Calculated properties

* amorphous SiO2 with 4.1 OH per nm², reaction O-H* + Mo(cht)(CO)3 → O-Mo(CO)3(cht·H)* (Mo(cht)(CO)3 = tricarbonyl(cycloheptatriene)molybdenum) at a full inhibitor layer of acetic acid (bound by AcOH + OH* → C2H3O2* + H2O; 3.4 per nm²), less one molecule per cell,, 1.45 nm² cell, gas at 10 Pa: transition-state theory on rev-vdW-DF2//r2SCAN+rVV10 (remark: not checked against measurements; one patch of a glass that a learned potential made; the product can fall back, so it assumes a further step that takes 1 s; the slab has a lower form; with estimated vibrations) base-10 logarithm of the per-site net rate in s⁻¹ at 150 °C, assuming no competing reactions -11.9, base-10 logarithm of the per-site net rate in s⁻¹ at 250 °C, assuming no competing reactions -12.4, base-10 logarithm of the per-site net rate in s⁻¹ at 350 °C, assuming no competing reactions -12.6
* β-Si<sub>3</sub>N<sub>4</sub>(0001) with 6.0 OH/nm² and 6.0 NH/nm², reaction O-H* + MoO2(acac)2 → O-MoO2(acac)* + Hacac (MoO2(acac)2 = bis(acetylacetonato)dioxomolybdenum), 1.50 nm² surface unit cell, gas-phase pressure of 10 Pa: transition-state theory on r2SCAN+rVV10 (remark: this method missed its lab check on sticking probabilities; the slab has a lower form) base-10 logarithm of the per-site net rate in s⁻¹ at 150 °C, assuming no competing reactions 3.8, base-10 logarithm of the per-site net rate in s⁻¹ at 250 °C, assuming no competing reactions 3.0, base-10 logarithm of the per-site net rate in s⁻¹ at 350 °C, assuming no competing reactions 2.0, base-10 logarithm of the per-site net rate in s⁻¹ at 450 °C, assuming no competing reactions 1.4
* clean TiN (100) facet, reaction [C2F3O2]* + MoCl5 → Cl* + [C2F3O2]MoCl4* at a full inhibitor layer of CF3COOH (bound by CF3COOH → C2O2F3* + ½ H2; 5.6 per nm²), 1.78 nm² surface unit cell, gas-phase pressure of 10 Pa: transition-state theory on rev-vdW-DF2//r2SCAN+rVV10 (remark: not checked against measurements; from a constrained structure, not a true saddle; the final products' energy is unknown; with estimated vibrations) base-10 logarithm of the per-site net rate in s⁻¹ at 250 °C, assuming no competing reactions -42.2, base-10 logarithm of the per-site net rate in s⁻¹ at 400 °C, assuming no competing reactions -33.3, base-10 logarithm of the per-site net rate in s⁻¹ at 550 °C, assuming no competing reactions -27.6
* amorphous TiO<sub>2</sub> film surface with an areal OH density of 4.1/nm², reaction MoCl5 → MoCl4* + Cl* at a full inhibitor layer of butylphosphonic acid (bound by BuPO3H2 + OH* → PC4H10O3* + H2O; 3.4 per nm²), less one molecule per cell,, 1.46 nm² surface unit cell, gas-phase pressure of 10 Pa: transition-state theory on rev-vdW-DF2//r2SCAN+rVV10 (remark: not checked against measurements; from a constrained structure, not a true saddle; one patch of a glass that a learned potential made; the product can fall back, so it assumes a further step that takes 1 s; the reference layer relaxed to a lower form; with estimated vibrations) base-10 logarithm of the per-site net rate in s⁻¹ at 250 °C, assuming no competing reactions -9.3, base-10 logarithm of the per-site net rate in s⁻¹ at 400 °C, assuming no competing reactions -10.4, base-10 logarithm of the per-site net rate in s⁻¹ at 550 °C, assuming no competing reactions -11.0
* clean Mo(110) surface, reaction MoO2(acac)2 → C10H13MoO6* + H* (by C-H scission; MoO2(acac)2 = bis(acetylacetonato)dioxomolybdenum) at a full inhibitor layer of butanethiol (bound by BuSH → C4H9S* + ½ H2; 5.9 per nm²), 1.54 nm² surface unit cell, gas-phase pressure of 10 Pa: transition-state theory on r2SCAN+rVV10 (remark: not checked against measurements; from a constrained structure, not a true saddle; the final products' energy is unknown; the inhibitors move aside, over an unknown barrier; with estimated vibrations) base-10 logarithm of the per-site net rate in s⁻¹ at 150 °C, assuming no competing reactions -52.3, base-10 logarithm of the per-site net rate in s⁻¹ at 250 °C, assuming no competing reactions -43.3, base-10 logarithm of the per-site net rate in s⁻¹ at 350 °C, assuming no competing reactions -37.2
* amorphous HfO<sub>2</sub> film surface with an areal OH density of 6.7/nm², reaction [C4H9S]* + HfCl4 → Cl* + [C4H9S]HfCl3 at a full inhibitor layer of butanethiol (bound by BuSH + OH* → C4H9S* + H2O; 3.3 per nm²), less one molecule per cell,, 1.19 nm² surface unit cell, gas-phase pressure of 10 Pa: transition-state theory on ωB97M-V//r2SCAN+rVV10 (remark: not checked against measurements; from a constrained structure, not a true saddle; one patch of a glass that a learned potential made; the constraint may raise the top; the separated products may be too high; with estimated vibrations) base-10 logarithm of the per-site net rate in s⁻¹ at 150 °C, assuming no competing reactions -9.4, base-10 logarithm of the per-site net rate in s⁻¹ at 250 °C, assuming no competing reactions -3.9, base-10 logarithm of the per-site net rate in s⁻¹ at 350 °C, assuming no competing reactions -0.1
* clean W(110) surface, reaction Hf(NMe2)4 → C8H23HfN4* + H* (by C-H scission; Hf(NMe2)4 = tetrakis(dimethylamido)hafnium) at a full inhibitor layer of butanoic acid (bound by nPrCOOH → C4H7O* + O* + ½ H2; 4.0 per nm²), 1.48 nm² surface unit cell, gas-phase pressure of 10 Pa: transition-state theory on rev-vdW-DF2//r2SCAN+rVV10 (remark: not checked against measurements; a product has no bond to the surface, and might desorb; an unconfirmed saddle; assumes that the H is carried off; with estimated vibrations) base-10 logarithm of the per-site net rate in s⁻¹ at 150 °C, assuming no competing reactions -6.5, base-10 logarithm of the per-site net rate in s⁻¹ at 250 °C, assuming no competing reactions -6.6, base-10 logarithm of the per-site net rate in s⁻¹ at 350 °C, assuming no competing reactions -6.6
* bare Ru(0001), reaction [C2H3O2]* + AlMe3 → Me* + [C2H3O2]AlMe2* (AlMe3 = trimethylaluminium) at a full inhibitor layer of acetic acid (bound by AcOH → C2H3O2* + ½ H2; 7.6 per nm²), less one molecule per cell,, 1.57 nm² cell, gas at 10 Pa: transition-state theory on optB88-vdW//r2SCAN+rVV10 (remark: not checked against measurements; a higher saddle may lie on the way; an unconfirmed saddle; with estimated vibrations) base-10 logarithm of the per-site net rate in s⁻¹ at 150 °C, assuming no competing reactions -2.3, base-10 logarithm of the per-site net rate in s⁻¹ at 250 °C, assuming no competing reactions -2.1, base-10 logarithm of the per-site net rate in s⁻¹ at 350 °C, assuming no competing reactions -2.0
* hydroxylated monoclinic ZrO2(-111), with 4.5 bridging OH per nm², reaction O-H* + Hf(MeCp)2Me2 → O-Hf(MeCp)Me2* + MeCpH (Hf(MeCp)2Me2 = dimethylbis(methylcyclopentadienyl)hafnium), 1.33 nm² cell, gas at 10 Pa: transition-state theory on ωB97M-V//r2SCAN+rVV10 (remark: r2SCAN+rVV10 missed its lab check on sticking probabilities; a lower path may exist; with estimated vibrations) base-10 logarithm of the per-site net rate in s⁻¹ at 150 °C, assuming no competing reactions -4.2, base-10 logarithm of the per-site net rate in s⁻¹ at 250 °C, assuming no competing reactions -3.7, base-10 logarithm of the per-site net rate in s⁻¹ at 350 °C, assuming no competing reactions -3.5, base-10 logarithm of the per-site net rate in s⁻¹ at 450 °C, assuming no competing reactions -3.3
* amorphous Al<sub>2</sub>O<sub>3</sub> film surface with an areal OH density of 7.2/nm², reaction O-H* + MoO2Cl2 → O-MoO2Cl* + HCl at a full inhibitor layer of bis(dimethylamino)dimethylsilane (bound by SiMe2(NMe2)2 + H* → SiC4H12N* + C2H7N; 1.8 per nm²), 1.11 nm² surface unit cell, gas-phase pressure of 10 Pa: transition-state theory on HSE06-D3(BJ)//r2SCAN+rVV10 (remark: not checked against measurements; one patch of a glass that a learned potential made; the slab has a lower form; with estimated vibrations) base-10 logarithm of the per-site net rate in s⁻¹ at 250 °C, assuming no competing reactions 2.1, base-10 logarithm of the per-site net rate in s⁻¹ at 400 °C, assuming no competing reactions 3.2, base-10 logarithm of the per-site net rate in s⁻¹ at 550 °C, assuming no competing reactions 2.5
* clean Co(0001) surface, reaction Ru(tmm)(CO)3 → Ru(tmm)(CO)2* + CO* (Ru(tmm)(CO)3 = tricarbonyl(trimethylenemethane)ruthenium) at a full inhibitor layer of bis(dimethylamino)dimethylsilane (bound by SiMe2(NMe2)2 → SiC6H17N2* + ½ H2; 0.7 per nm²), 1.47 nm² surface unit cell, gas-phase pressure of 10 Pa: transition-state theory on optB88-vdW//r2SCAN+rVV10 (remark: not checked against measurements; from a constrained structure, not a true saddle; the product can fall back, so it assumes a further step that takes 1 s; with estimated vibrations) base-10 logarithm of the per-site net rate in s⁻¹ at 150 °C, assuming no competing reactions 4.0, base-10 logarithm of the per-site net rate in s⁻¹ at 250 °C, assuming no competing reactions 3.3, base-10 logarithm of the per-site net rate in s⁻¹ at 350 °C, assuming no competing reactions 2.6
* fully H-covered 4H-SiC(0001) with one adatom on each top Si site, reaction Si-H* + RuCp2 → Si-Ru(C5H5)* + CpH (RuCp2 = bis(cyclopentadienyl)ruthenium), 0.98 nm² surface unit cell, gas-phase pressure of 10 Pa: transition-state theory on ωB97M-V//r2SCAN+rVV10 (remark: r2SCAN+rVV10 missed its lab check on sticking probabilities; a higher saddle may lie on the way; on the hexagonally stacked one of this polytype's two terraces) base-10 logarithm of the per-site net rate in s⁻¹ at 150 °C, assuming no competing reactions -35.1, base-10 logarithm of the per-site net rate in s⁻¹ at 250 °C, assuming no competing reactions -28.3, base-10 logarithm of the per-site net rate in s⁻¹ at 350 °C, assuming no competing reactions -23.6, base-10 logarithm of the per-site net rate in s⁻¹ at 450 °C, assuming no competing reactions -20.1
* bare cubic TaN(100), distorted, reaction BuPO3H2 → O2P(OH)Bu* + H* (by O-H scission, with the H going to the surface's N; BuPO3H2 = butylphosphonic acid), 1.54 nm² cell, gas at 10 Pa: transition-state theory on r2SCAN+rVV10 (remark: this method missed its lab check on sticking probabilities; a structure isn't fully relaxed; an upper limit; no saddle was found; the adsorbed molecule has all but reacted; the ideal slab's distortion is peculiar to this cell) base-10 logarithm of the per-site net rate in s⁻¹ at 150 °C, assuming no competing reactions 4.3, base-10 logarithm of the per-site net rate in s⁻¹ at 250 °C, assuming no competing reactions 4.3, base-10 logarithm of the per-site net rate in s⁻¹ at 350 °C, assuming no competing reactions 4.3, base-10 logarithm of the per-site net rate in s⁻¹ at 450 °C, assuming no competing reactions 4.2
* AlN(0001) with 0.75 ML NH<sub>2</sub> + 0.25 ML NH<sub>3</sub> on the surface Al atoms, reaction N-H* + Hf(MeCp)2Me2 → N-Hf(MeCp)2Me* + CH4 (with that N pulled off the surface in the product's settled form, so that the unit has no bond to the surface; Hf(MeCp)2Me2 = dimethylbis(methylcyclopentadienyl)hafnium), 1.00 nm² surface unit cell, gas-phase pressure of 10 Pa: transition-state theory on optB88-vdW//r2SCAN+rVV10 (remark: r2SCAN+rVV10 missed its lab check on sticking probabilities; a product has no bond to the surface, and might desorb; the polar slab has an unscreened field; the saddle covers only part of the step) base-10 logarithm of the per-site net rate in s⁻¹ at 150 °C, assuming no competing reactions -16.4, base-10 logarithm of the per-site net rate in s⁻¹ at 250 °C, assuming no competing reactions -13.7, base-10 logarithm of the per-site net rate in s⁻¹ at 350 °C, assuming no competing reactions -11.8, base-10 logarithm of the per-site net rate in s⁻¹ at 450 °C, assuming no competing reactions -10.5
* clean Cu(111) surface, reaction C4H10O3P* → C4H10O2P* + O* at a full inhibitor layer of butylphosphonic acid (bound by BuPO3H2 → PC4H10O3* + ½ H2; 5.4 per nm²), 1.48 nm² supercell: transition-state theory on rev-vdW-DF2//r2SCAN+rVV10 (remark: r2SCAN+rVV10 missed its lab check on layers' densities and losses; faster ways of decomposing weren't searched; other bonds change too; the product can fall back, so it assumes a further step that takes 1 s; the products may lie far above their lowest places) base-10 logarithm of the per-site net rate in s⁻¹ at 150 °C, assuming no competing reactions -24.3, base-10 logarithm of the per-site net rate in s⁻¹ at 250 °C, assuming no competing reactions -19.6, base-10 logarithm of the per-site net rate in s⁻¹ at 350 °C, assuming no competing reactions -16.5, base-10 logarithm of the per-site net rate in s⁻¹ at 450 °C, assuming no competing reactions -14.2